First-principles data

In the lab, Sc2O3 (C-type (bcc), Ia-3) shows a formation enthalpy of -1909 kJ/mol (298.15 K). A-type Sc₂O₃ was studied in MACE-MPA-0 (machine-learned potential), where its heat of formation equals -3.58 eV atom⁻¹.
An isolated sheet of MoSeTe was studied in PBE (remark: doubtful), where its electron affinity equals 4.01 eV.
In4Cl3Br (P4/mmm) (on the lattice of Ag4Cl3Br) was studied in PBEsol, where its theoretical band gap Eg equals 0.00 eV.
Within revPBE, orthorhombic Al₃SbAs₂ (Imm2) is found to have a Hill-averaged shear modulus GH of 35.93 GPa, a VRH Young's modulus of 89.27 GPa, a polycrystalline Poisson's ratio ν (Hill average) of 0.242, a hardness (Vickers, empirical estimate) of 5.425 GPa and an aggregate compressional wave velocity VP of 5.338 km s⁻¹.
trigonal FeTe₂ (P-3m1) was studied in MACE-MPA-0 (machine-learned potential) (remark: doubtful: it includes the strain energy of another functional's geometry), where its energy difference ΔE with respect to the Pnnm phase equals 132.0 meV per atom.
trigonal WPtSe₂Te₂ (P3m1) was studied in LDA (remark: doubtful: it includes the strain energy of another functional's geometry), where its heat of formation equals -0.14 eV atom⁻¹.
rhombohedral NaMoO₃ (R-3c) (initial structure: R-3c) was studied in PBEsol, where its heat of formation equals -2.14 eV atom⁻¹.
Within PW91, cubic PtSi (Fm-3m) is found to have a D(E) averaged from about 0.2 eV below to about 0.2 eV above EF of 0.435 states/eV per atom and a Fermi velocity averaged over the Fermi surface of 9.179 10⁵ m/s.
Within LAK, rhombohedral ZrTi₂Nb₂N₅ (R3m) (-2.4% uniaxial deformation along [0001]) (remark: doubtful: the k-mesh, or the interpolation on it, may be too coarse) is found to have a D(E) averaged from about 0.2 eV below to about 0.2 eV above EF of 0.425 states/eV per atom.
rhombohedral Li₆TeO₆ (R-3) (biaxially strained by +2.4% in the (0001) plane) was studied in PBE (remark: doubtful), where its mh* (harmonic average over directions) equals 5.834 m0 and its E_strain equals 4.440 meV per atom.
When InSe (layered) is measured, the smallest direct gap is 1.42 eV (optical). Within HSE06, monoclinic InSe (C2/m) is found to have a theoretical lowest direct band-gap energy E_dir of 1.662 eV.
monoclinic ordered Hf₀.₅Zr₀.₅O₂ (Pc) (under an applied pressure of 10 GPa) was studied in PBEsol, where its unit-cell parameter a equals 4.975 angstrom, its b equals 5.190 angstrom, its unit cell dimension c equals 5.069 angstrom, its ρ_calc equals 8.549 g/cm³, its nearest-neighbor distance averaged over all atoms equals 2.044 angstrom and its min. Hf–1NN distance equals 2.022 angstrom.
Within LDA, orthorhombic YAlO₃ (Imma) (biaxially strained by +2% in the (001) plane) is found to have a theoretical lowest direct band-gap energy E_dir of 4.358 eV.
rhombohedral ordered Sc₀.₅In₀.₅N (R-3m) (biaxially strained by +1% in the (0001) plane) was studied in GW (G0W0 from PBE), where its theoretical band gap Eg equals 2.56 eV.
Within r2SCAN, tetragonal ordered CsCl₀.₅Br₀.₅ (P4/mmm) (biaxially strained by +1.5% in the (001) plane) is found to have a mh* (harmonic average over directions) of 1.196 m0, an E_strain of 1.638 meV per atom and a direction-averaged in-plane stress σip (positive for tension) of 0.545 GPa.
GaTaO4 (Cmc21) (+2% biaxial strain in the (010) plane) was studied in PBE, where its unit-cell parameter a equals 3.802 angstrom, its b equals 15.84 angstrom, its unit cell dimension c equals 5.275 angstrom, its ρ_calc equals 6.577 g/cm³, its nearest-neighbor distance averaged over all atoms equals 1.912 angstrom and its min. Ga–1NN distance equals 1.876 angstrom.